Formula; Symmetry; Case; Theory; Remark; Result
trigonal ordered In0.5Al0.5P0.5As0.5; P3m1; -3% uniaxial deformation along [1-100]; r2SCAN+D3(BJ); -; volume per atom 24 Å³ per atom
monoclinic Hf6C3N; C2; -; r²SCAN; -; N(E) within ~0.2 eV of E_F 0.376 states/eV per atom
rhombohedral C4Cl3CoO4Si; R3; -1.5% uniaxial deformation along [11-20]; HSE06+D3; -; volume per atom 20 Å³ per atom
trigonal ordered Hf0.75Zr0.25Sb0.5As0.5; P-3m1; ε_biax = +3% in the (10-10) plane; HSE; doubtful: the average over energy may be far from the value at the Fermi level itself, and can even change the other way; N(E) within ~0.4 eV of E_F 0.224 states/eV per atom
K5CoSeO2; P4/mmm; -; MACE-MPA-0 (machine-learned potential); -; volume per atom 28 Å³ per atom
trigonal CaSnTeO6; P312; +1% uniaxial deformation along [1-100]; MACE-MPA-0 (machine-learned potential); -; "energy difference ΔE with respect to the unstrained lattice 0.723 meV atom⁻¹; tension-positive uniaxial stress 1.657 GPa"
rhombohedral Hg3Zn4Te7; R3m; ε_biax = -3% in the (0001) plane; GGA-PBEsol; -; "energy difference ΔE with respect to the unstrained lattice 15.41 meV atom⁻¹; direction-averaged in-plane stress σ_ip (positive for tension) -2.681 GPa"
HgBe3S3Se; Pmm2; -; PET-OMat-S (machine-learned potential); -; "G_VRH 44.15 GPa; E_VRH 110.7 GPa; ν (Hill average) 0.254; aggregate compressional wave velocity V_P 5.337 km s⁻¹; transverse acoustic velocity v_T in polycrystalline form 3.065 km s⁻¹; θ_D^el 388.3 K"
rhombohedral AgCu8; R-3; -; r²SCAN; doubtful; N(E) within ~0.2 eV of E_F 0.286 states/eV per atom
KrF3; P21/c; at 0.5 GPa; MN15; -; computed lowest direct bandgap 6.706 eV
monoclinic Al2GaS3; C2/m; -; PET-OMAD-S+D3(BJ) (machine-learned potential); -; E_f -0.8 eV per atom
Cs3KAg2As2; Pm; on the lattice of Cs3KAg2P2; r²SCAN; -; "reciprocal of the direction-averaged inverse hole effective mass 1.691 m_0; G_VRH 8.85 GPa; E_VRH 23.66 GPa; ν (Hill average) 0.338; aggregate compressional wave velocity V_P 2.694 km s⁻¹"